Calculated properties

Calculations on Na4Mg2CrSiO8 in P1 (element: Cr) with PBEsol+U+V yield a mean linear-response U of 6.11 eV, an average intersite interaction V with the ligands from linear-response theory of 1.70 eV and a d-projected weight at the valence-band maximum (VBM) within PBEsol+U+V of 32 %.